When C14 Mg$_2$Y is calculated with r2SCAN meta-GGA, the shear modulus is 27 GPa and the Young's modulus is 67 GPa.
We ran r2SCAN+rVV10 on the (012) surface of TlFeBr3 (space group Pnma) and found that its surface energy is 0.34 J/m2.
When GaMg$_2$CuTe$_4$ (space group I$\bar{4}$2m) is calculated with AMSET without the carriers' screening of phonons (r2SCAN's bands fitted to HSE06's, with spin-orbit coupling), the share of polar phonons in the pure crystal's scattering of holes at 600 K is 96 %, the ratio of the best axis's peak power factor with holes at 600 K by AMSET to the worst axis's at that doping is 1.1, the peak power factor with holes at 600 K by AMSET along the best axis is 14.6 μW/(cm K²), the conductivity with 10¹⁹ holes per cm³ at 600 K by AMSET is 34 S/cm and the mobility with 10¹⁹ holes per cm³ at 600 K by AMSET is 21 cm²/(V s).
We ran r2SCAN meta-GGA on Ni$_3$Li$_5$N$_3$ (space group P$\bar{6}$2m) (remark: the magnetic order is undecided) and found that its largest atomic moment is 0.09 μB, its magnetisation is 0.03 T, its size of the spin polarisation at Fermi level is 2 % and its lead of parallel spins over the best other order is -3 meV per magnetic atom.